Calculations on HfSn3S3Se5 (P3m1) with HSEsol yield a theoretical lowest direct band-gap energy E_dir of 1.699 eV.
Calculations on Nb5Mo (P-3m1) with HSE yield a volume of 17 Å³/atom.
With HSE, we obtain for MnLa2O4 (Fmmm) a largest atomic spin magnetic moment of 4.341 μB.
With LDA, we obtain for B13N2 (R-3m) (remark: doubtful: it includes the strain energy of another functional's geometry) a formation energy of -0.3 eV per atom.
Calculations on CsTiSe2 (C2/c) (-2% biaxial strain in the (100) plane) with PBEsol+DMFT yield a highest long-lived on-site d-electron moment in the paramagnetic (PM) phase of 0.697 μB, a largest unscreened (instantaneous) d-shell local moment of 1.571 μB and a mass enhancement factor of 2.199.
Calculations on SnSc4Sb2Se (I-42m) with MACE-MPA-0 (machine-learned potential) yield a volume of 34 Å³/atom.
Calculations on GaAlCoY (Cmc21) with TM (remark: doubtful: it includes the strain energy of another functional's geometry) yield a formation energy of -0.5 eV per atom.
Calculations on Zr2GeC MAX phase (P63/mmc) with HSE yield an average DOS within approximately ±0.2 eV of the Fermi level of 0.277 states/eV per atom.
Calculations on TlAlPAs (Cm) with GW (G0W0@r2SCAN) yield a theoretical lowest direct band-gap energy E_dir of 0.855 eV.
With TPSSh, we obtain for AgYSe2 (C2/m) (under biaxial strain of +3% in the (100) plane, other dimensions fixed) a theoretical lowest direct band-gap energy E_dir of 2.569 eV.
With optPBE-vdW, we obtain for Pd5Pt2Mn3 (P4/mmm) an average DOS within approximately ±0.2 eV of the Fermi level of 0.722 states/eV per atom, a spin polarization around the Fermi energy of -1.39 % and a largest atomic spin magnetic moment of 3.877 μB.
With HSE, we obtain for TiTa2SiC4 (P3m1) a formation energy of -0.1 eV per atom.